Computed values

[DFT (LDA)] CHN5O3 (Cc) (remark: doubtful): directional harmonic mean hole mass ⟨1/mh*⟩⁻¹ = 4.249 m_e
[DFT (r2SCAN)] FNaPbSe (P4/nmm) (remark: doubtful): directional harmonic mean hole mass ⟨1/mh*⟩⁻¹ = 0.763 m_e
[optB88-vdW] Cs2ZnSnTeSe3 (Cm): directional harmonic mean hole mass ⟨1/mh*⟩⁻¹ = 0.598 m_e
[GLLB-SC] ordered BeCl1.5I0.5 (Cm) (remark: doubtful): directional harmonic mean hole mass ⟨1/mh*⟩⁻¹ = 6.198 m_e
[DFT (r2SCAN)] AuGaS2 (I-42d): directional harmonic mean hole mass ⟨1/mh*⟩⁻¹ = 0.193 m_e, median of the energy distribution of optical transitions = 4.696 eV
[HSE06+D3] argon (Ar) (Im-3m), at a pressure of 2 GPa (remark: doubtful): directional harmonic mean hole mass ⟨1/mh*⟩⁻¹ = 2.004 m_e
[SG4] carbon disulfide (CS2) (Pbcn), at a pressure of 6 GPa: directional harmonic mean hole mass ⟨1/mh*⟩⁻¹ = 0.632 m_e
[DFT-PBEsol] HgIn2Se4 (I-4): directional harmonic mean hole mass ⟨1/mh*⟩⁻¹ = 0.153 m_e